Computed values

tin(II) oxide (SnO) (Fm-3) by r2SCAN meta-GGA -> calculated Kane energy E<sub>P</sub> of the lowest direct interband transition 0.09 eV
ZnHfN<sub>2</sub> (zinc hafnium nitride) (P3m1), gap: HSE06, wavelength: 589, thickness: 500 by r2SCAN meta-GGA -> calculated Kane energy E<sub>P</sub> of the lowest direct interband transition 5.71 eV
Mo<sub>3</sub>Se<sub>2</sub>S<sub>4</sub> (P-62m) by r2SCAN+rVV10 -> calculated Kane energy E<sub>P</sub> of the lowest direct interband transition 0.00 eV
hexagonal trisodium antimonide by r2SCAN+rVV10 -> calculated Kane energy E<sub>P</sub> of the lowest direct interband transition 4.83 eV, calculated offset of the absorption edge above E<sub>g</sub> 0.09 eV
NaNbSe2 (P63/mmc) by r2SCAN+rVV10 -> calculated Kane energy E<sub>P</sub> of the lowest direct interband transition 2.47 eV, calculated offset of the absorption edge above E<sub>g</sub> 0.61 eV
Mg<sub>2</sub>TaN<sub>3</sub> (magnesium tantalum nitride) (C2/c) by r2SCAN meta-GGA -> calculated Kane energy E<sub>P</sub> of the lowest direct interband transition 0.21 eV
Ag<sub>2</sub>BaSe<sub>2</sub> (silver barium selenide) (P-3m1) by r2SCAN+rVV10 -> calculated Kane energy E<sub>P</sub> of the lowest direct interband transition 3.92 eV, calculated offset of the absorption edge above E<sub>g</sub> 0.10 eV
metaboric acid (HBO<sub>2</sub>) (P2<sub>1</sub>), gap: G0W0, wavelength: 157, thickness: 500 by r2SCAN+rVV10 -> calculated Kane energy E<sub>P</sub> of the lowest direct interband transition 0.86 eV
LiTaMoO<sub>6</sub> (lithium tantalum molybdenum oxide) (P31c), gap: G0W0, wavelength: 285, thickness: 500 by r2SCAN meta-GGA -> calculated Kane energy E<sub>P</sub> of the lowest direct interband transition 0.08 eV
baddeleyite-type niobium(V) oxynitride (P2<sub>1</sub>/c) by r2SCAN meta-GGA -> calculated Kane energy E<sub>P</sub> of the lowest direct interband transition 0.36 eV
SrSnS<sub>3</sub> (strontium tin sulfide) (Pnma) by r2SCAN meta-GGA -> calculated Kane energy E<sub>P</sub> of the lowest direct interband transition 0.03 eV
bismuth selenide iodide (BiSeI) (Pnma) by r2SCAN+rVV10 -> calculated Kane energy E<sub>P</sub> of the lowest direct interband transition 0.91 eV, calculated offset of the absorption edge above E<sub>g</sub> 0.07 eV
Na<sub>4</sub>BeAs<sub>2</sub> (sodium beryllium arsenide) (R-3m) by r2SCAN meta-GGA -> calculated Kane energy E<sub>P</sub> of the lowest direct interband transition 0.00 eV
Rb2PdBr4 (P4/mmm) by r2SCAN+rVV10 -> calculated Kane energy E<sub>P</sub> of the lowest direct interband transition 0.00 eV
Cs2SiTe3 (C2/m) by r2SCAN+rVV10 -> calculated Kane energy E<sub>P</sub> of the lowest direct interband transition 0.00 eV, calculated offset of the absorption edge above E<sub>g</sub> 0.56 eV
Li<sub>3</sub>S<sub>2</sub> (lithium sulfide) (P-3m1), gap: HSE06, wavelength: 350, thickness: 500 by r2SCAN meta-GGA -> calculated Kane energy E<sub>P</sub> of the lowest direct interband transition 0.04 eV